DFT results

Within r2SCAN+rVV10, the (110) surface of Nb-Fe-Ir-Al compound NbFeIrAl [F-43m] (6.4-Å-thick slab) is found to have a vacuum work function of 4.65 eV.
Within mBEEF, the (100) surface of Ta-Rh-Ni compound TaRh2Ni [I4/mmm] (5.8-Å-thick slab) is found to have a vacuum work function of 4.54 eV.
The (100) surface of Ag-Cu compound AgCu [P4/nmm] (4.3-Å-thick slab) was studied in HSE06 hybrid DFT, where its vacuum work function equals 4.13 eV.
A (11-20)-oriented film of La-Co-Pd compound La6Co2Pd (~14 Å thick ({10-10} of the parent hexagonal lattice)) was studied in GGA-PBEsol, where its vacuum work function equals 2.71 eV.
Within r2SCAN meta-GGA, Pb substituting for Sb in a sheet of CoSb2O3Br2 (12.5% Pb) (remark: not the ground state; doubtful) is found to have a vacuum work function of 5.89 eV.
Within r2SCAN meta-GGA, a (001) film of Zr3Au2Zn4 (about 14 Å thick ({10-11} on the underlying hexagonal axes), with Hg for the outermost Zn) is found to have a vacuum work function of 4.35 eV.
The (101) surface of titanium molybdenum nitride (Ti4MoN4) [I4/m] (10.7-Å-thick slab) was studied in WC, where its vacuum work function equals 2.52 eV.
The (100) surface of Mg-In compound Mg8In3 [C2/m] (14.4-Å-thick slab) was studied in r2SCAN meta-GGA, where its vacuum work function equals 3.66 eV.
Within optB88-vdW, a (100)-oriented film of Ni-Au-Ga compound Ni2AuGa (approximately 9 Å thick, indexed in the ordered unit cell, with Co on the outermost Ni sites) is found to have a vacuum work function of 4.36 eV.
Within HSE06 hybrid DFT, the (10-10) surface of Ca-V-Ir compound Ca2VIr3 [P63/mmc] (9.5-Å-thick slab) is found to have a vacuum work function of 3.03 eV.
Within HSE06 hybrid DFT, the (100) surface of scandium nickel silicide (ScNiSi3) [Cmmm] (3.8-Å-thick slab) is found to have a vacuum work function of 4.75 eV.
Within HSE03, a (10-10)-oriented film of cobalt platinum oxide (CoPt2O6) (approximately 13 Å thick, indexed in the ordered unit cell, with Se on the outermost O sites) (remark: doubtful: this k-mesh is coarse for a metal) is found to have a vacuum work function of 5.82 eV.
The (10-11) surface of zeta-V4C3 (10.0-Å-thick slab) was studied in GGA-PBEsol, where its vacuum work function equals 4.74 eV.
Within GGA-PBEsol, a (100)-oriented film of Pd-Ni compound Pd7Ni5 (thickness: approx. 11 Å) is found to have a vacuum work function of 5.10 eV.
A (0001)-oriented film of Nb-W compound Nb4W3 (t_film ≈ 13 Å, surface ∥ parent {111}_cubic, outermost W → Mo) was studied in HSE06 hybrid DFT, where its vacuum work function equals 4.07 eV.
The (10-10) surface of Ca-Ir-Rh-Al compound CaIr2RhAl4 [R-3m] (4.9-Å-thick slab) was studied in DFT-LDA, where its vacuum work function equals 3.57 eV.